Mo3Al in Pm-3n, Be_Mo | r²SCAN | Bader charge of Be 1.21 e | magnetic moment of Be 0 μB | relaxation volume -3.1 Å³ | shortest Be-Mo distance 2.48 Å | shortest Be-Al distance 2.69 Å
RuAl in Pm-3m, Be_Ru | r²SCAN | Bader charge of Be 0.52 e | magnetic moment of Be 0 μB | relaxation volume -1.5 Å³ | shortest Be-Al distance 2.64 Å | shortest Be-Ru distance 2.90 Å